First-principles data

V_O in a-In-Zn-O (In:Zn = 1:2), structure 1, 156 atoms per cell, EF = EC, μ = ½E(O2); HISS (remark: a learned potential made the glass; not checked against measurements); E_f at the most stable site (q = +2): 2.82 eV; E_f at the most stable site (q = 0): 3.09 eV
oxygen vacancy in low-density amorphous InGaZnO4 (4.75 g/cm³), mean across samples, EF at CBM, reservoir ½O2; HSE06 (relaxed in HSE06) (remark: a learned potential made the glass; not checked against measurements); E_f at the most stable site (q = +2): 2.84 eV; E_f at the most stable site (q = 0): 2.38 eV
vacant O site in amorphous In–Ga–Zn oxide (In:Ga:Zn = 5:1:6), mean across samples, EF at CBM, reservoir ½O2; HISS (remark: a learned potential made the glass; not checked against measurements); E_f at the most stable site (q = +2): 2.63 eV; E_f at the most stable site (q = 0): 2.86 eV
vacant O site in amorphous In–Ga–Zn oxide (In:Ga:Zn = 4:1:1), structure 4, 174 atoms per cell, EF = EC, μ = ½E(O2); DD-PBE0 (remark: a learned potential made the glass; not checked against measurements); E_f at the most stable site (q = 0): 2.53 eV